Computed values

Crystal & Case & Functional & Remark & ML thickness (top atom of uncoated substrate to top atom of film, leaving out H) [Å] \\
\hline
bare β-Ga2O3(010) & ordered monolayer of the thiol C6H6S (R-SH → RS* + H*, R = phenyl, H* on a surface anion), 2.91 molecules per nm², 2 per cell & rev-vdW-DF2 & this kind of calculation missed its lab check & 4.6 \\
Si(111), with one OH on each top Si atom & ordered monolayer of the aminosilane C12H29NSi (O-H* + R-SiMe2(NMe2) → O-SiMe2R* + HNMe2, R = octyl), packing density 2.61 molecules/nm², 1 per supercell & rev-vdW-DF2 & this kind of calculation missed its lab check & 8.0 \\
bare AlN(10-10) & ordered monolayer of the carboxylic acid C13H10O2 (R-COOH → RCOO* + H*, R = biphenyl-4-yl, H* on a surface anion), 4.32 molecules per nm², 2 per cell & rev-vdW-DF2 & this kind of calculation missed its lab check & 10.2 \\
clean Rh(111) single-crystal surface & ordered monolayer of the thiol C6H5F9S (R-SH → RS* + ½ H2, R = 1H,1H,2H,2H-perfluorohexyl), packing density 3.22 molecules/nm², 2 per supercell & rev-vdW-DF2 & this kind of calculation missed its lab check & 8.4 \\